Calculated properties

- TiP-type hafnium phosphide(112̄0), film 9.1 angstroms in thickness: PET-OMat-S (machine-learned potential) surface energy 1.66 J/m²
- monoclinic ordered Hf₀.₅Ti₀.₅O₂(001) (P2/c), film 10.2 angstroms in thickness: r²SCAN (remark: doubtful: it includes the strain energy of another functional's geometry) surface energy 1.33 J/m²
- Hg3Li (P63/mmc), (0001) surface, 4.8 Å film: GGA-PBE (remark: doubtful) surface energy 0.33 J/m²
- monoclinic GST(010) (Cm), film 6.0 angstroms in thickness: optB88-vdW (remark: doubtful: it includes the strain energy of another functional's geometry) surface energy 0.26 J/m²
- monoclinic aluminum niobate(100) (C2/m), film 17.4 angstroms in thickness: GGA-PBE (remark: doubtful: it includes the strain energy of another functional's geometry) surface energy 1.36 J/m²
- L12 Zr₃Al(111), film 7.5 angstroms in thickness: LDA (remark: doubtful: it includes the strain energy of another functional's geometry) surface energy 1.96 J/m²
- orthorhombic TiMoCo₂Si₂(100) (Pmn2₁), film 5.4 angstroms in thickness: GGA-PBE surface energy 2.85 J/m²
- L12 AuPd₃(111), film 9.1 angstroms in thickness: GGA-PBEsol surface energy 1.54 J/m²
- w-boron nitride(101̄0), film 8.8 angstroms in thickness: PW91 (remark: doubtful: it includes the strain energy of another functional's geometry) surface energy 2.28 J/m²
- trigonal ordered PbS₀.₅Se₀.₅(112̄0) (P3m1), film 5.0 angstroms in thickness: SCAN (remark: doubtful: it includes the strain energy of another functional's geometry) surface energy 0.16 J/m²
- WMo2 (Fmmm), (001) surface, 6.6 Å film: GGA-PBEsol surface energy 3.24 J/m²
- monoclinic CSi₇(010) (Cm), film 7.3 angstroms in thickness: PET-OMat-S (machine-learned potential) surface energy 1.21 J/m²
- tetragonal ScAg₂(001) (I4/mmm), film 17.9 angstroms in thickness: PET-OMat-S (machine-learned potential) surface energy 1.20 J/m²
- trigonal Cu₂ZrP₂(0001) (P3̄m1), film 12.2 angstroms in thickness: revPBE (remark: doubtful: it includes the strain energy of another functional's geometry) surface energy 0.55 J/m²
- rhombohedral VWCN(112̄0) (R3m), film 4.5 angstroms in thickness: GGA-PBE (remark: doubtful: it includes the strain energy of another functional's geometry) surface energy 2.40 J/m²
- hexagonal sodium antimonide(0001), film 14.2 angstroms in thickness: r²SCAN (remark: doubtful: it includes the strain energy of another functional's geometry) surface energy 0.29 J/m²
- tetragonal Ag₂NiSn(100) (P4/nmm), film 8.4 angstroms in thickness: r²SCAN surface energy 0.98 J/m²
- WSiC2 (P3m1), (11-20) surface, 7.7 Å film: r²SCAN (remark: doubtful: it includes the strain energy of another functional's geometry) surface energy 2.15 J/m²
- zinc-blende cadmium oxide(110), film 10.8 angstroms in thickness: rSCAN (remark: doubtful: it includes the strain energy of another functional's geometry) surface energy 0.91 J/m² [observed: CdO (Fm-3m): mean surface energy 0.5 J/m² (rough surface enthalpy from heat of dissolution of powder, heat of solution calorimetry)]
- B1 hafnium nitride(001), film 15.9 angstroms in thickness: r²SCAN (remark: doubtful: it includes the strain energy of another functional's geometry) surface energy 1.76 J/m²
- tetragonal YScInN₃(110) (I4mm), film 7.1 angstroms in thickness: GGA-PBEsol (remark: doubtful: it includes the strain energy of another functional's geometry) surface energy 1.04 J/m²
- Fe2Co4Ni (C2/m), (100) surface, 5.0 Å film: GGA-PBEsol surface energy 2.94 J/m²
- tetragonal Ta₅As₄(110) (I4/m), film 13.8 angstroms in thickness: r²SCAN (remark: doubtful: it includes the strain energy of another functional's geometry) surface energy 1.05 J/m²
- trigonal ordered Ga₀.₅Al₀.₅P(112̄0) (P3m1), film 7.7 angstroms in thickness: PET-MAD-S 1.6 (machine-learned potential) surface energy 0.85 J/m²
- rutile vanadium dioxide(001), film 5.7 angstroms in thickness: PET-OMat-S (machine-learned potential) surface energy 1.23 J/m²
- FeB-type zirconium monogermanide(010), film 7.9 angstroms in thickness: PET-OMat-S (machine-learned potential) surface energy 1.44 J/m²
- monoclinic MnRhP₄(110) (P2/m), film 4.8 angstroms in thickness: MACE-MPA-0 (machine-learned potential) surface energy 0.90 J/m²
- RbGeCl3 (P21/m), (100) surface, 21.9 Å film: GGA-PBEsol surface energy 0.12 J/m²
- rhombohedral Mg₂Cd₂HgS₅(112̄0) (R3m), film 6.1 angstroms in thickness: GGA-PBEsol surface energy 0.49 J/m²
- chalcopyrite silver gallium selenide(110), film 8.4 angstroms in thickness: PET-MAD-S 1.6 (machine-learned potential) surface energy 0.35 J/m²
- AlBN2 (R3m), (11-20) surface, 8.5 Å film: PET-MAD-S 1.6 (machine-learned potential) surface energy 1.28 J/m²
- trigonal TiCuAl(112̄0) (P3m1), film 5.6 angstroms in thickness: GGA-PBE surface energy 1.37 J/m²